{"formula": "Li2VSe2", "sg": "Fmm2", "case": "+2% biaxial strain in the (001) plane", "xc": "PW91", "N(E) within ~0.2 eV of E_F [states/eV per atom]": 0.513, "spin polarization P close to the Fermi level [%]": 99.94, "highest spin moment of any atom [Bohr magnetons]": 2.918}
{"formula": "Pd4GeSi", "sg": "P-6m2", "xc": "DFT-PBE", "N(E) within ~0.2 eV of E_F [states/eV per atom]": 0.512}
{"formula": "La2Hg", "sg": "P63/mmc", "case": "on the lattice of La2In", "xc": "DFT (r2SCAN)", "N(E) within ~0.2 eV of E_F [states/eV per atom]": 1.297}
{"formula": "Ti2SiTe6", "sg": "C2/m", "case": "-2% biaxial strain in the (001) plane", "xc": "DFT-PBEsol", "N(E) within ~0.2 eV of E_F [states/eV per atom]": 0.476}
{"formula": "L10 NiZn", "case": "+3% uniaxial strain along [100]", "xc": "DFT-PBEsol", "N(E) within ~0.2 eV of E_F [states/eV per atom]": 0.331, "E(ε) − E(0) [meV/atom]": 3.248, "uniaxial stress σ (positive in tension) [GPa]": 2.984}
{"formula": "Zr5Al2C3", "sg": "R-3m", "case": "-1% biaxial strain in the (0001) plane", "xc": "DFT (LDA)", "N(E) within ~0.2 eV of E_F [states/eV per atom]": 0.291}
{"formula": "V2CN", "sg": "P4/mmm", "xc": "DFT (r2SCAN)", "N(E) within ~0.2 eV of E_F [states/eV per atom]": 0.648, "average Fermi velocity [10⁵ m/s]": 4.731}
{"formula": "Cu2SeBr2", "sg": "Pmmm", "case": "at 1 GPa", "xc": "PBEsol+D3(BJ)", "N(E) within ~0.2 eV of E_F [states/eV per atom]": 0.817}
{"formula": "PbZnSSe", "sg": "R3m", "xc": "DFT-PBEsol", "N(E) within ~0.2 eV of E_F [states/eV per atom]": 0.036}
{"formula": "dicopper antimonide", "sg": "P4/nmm", "case": "-0.5% uniaxial strain along [110]", "xc": "DFT-PBEsol", "N(E) within ~0.2 eV of E_F [states/eV per atom]": 0.286, "E(ε) − E(0) [meV/atom]": 0.111, "uniaxial stress σ (positive in tension) [GPa]": -0.438}
{"formula": "NbWCo6", "sg": "P-6m2", "case": "spins ferromagnetic", "xc": "DFT (LDA)", "remark": "doubtful: the smearing may have much effect on the result", "N(E) within ~0.2 eV of E_F [states/eV per atom]": 1.046, "highest spin moment of any atom [Bohr magnetons]": 0.002}
{"formula": "palladium", "sg": "Fm-3m", "case": "+0.5% uniaxial strain along [111]", "xc": "RPBE", "N(E) within ~0.2 eV of E_F [states/eV per atom]": 2.307, "average Fermi velocity [10⁵ m/s]": 2.586, "E(ε) − E(0) [meV/atom]": 0.214, "uniaxial stress σ (positive in tension) [GPa]": 0.830}
{"formula": "HgSiNP", "sg": "P-6m2", "xc": "r2SCAN+rVV10", "N(E) within ~0.2 eV of E_F [states/eV per atom]": 0.817}
{"formula": "NiBNP", "sg": "P-6m2", "case": "+2.4% biaxial strain in the (0001) plane", "xc": "rev-vdW-DF2", "N(E) within ~0.2 eV of E_F [states/eV per atom]": 0.582, "E(ε) − E(0) [meV/atom]": 25.73, "mean in-plane stress σ_∥ (positive = tensile) [GPa]": 12.14}
{"formula": "BaNi2As2", "sg": "I4/mmm", "case": "at 20 GPa", "xc": "TPSS", "N(E) within ~0.2 eV of E_F [states/eV per atom]": 0.540}
{"formula": "MnAl2B6", "sg": "R-3m", "xc": "DFT-PBEsol", "N(E) within ~0.2 eV of E_F [states/eV per atom]": 0.344, "spin polarization P close to the Fermi level [%]": 81.64, "highest spin moment of any atom [Bohr magnetons]": 0.877}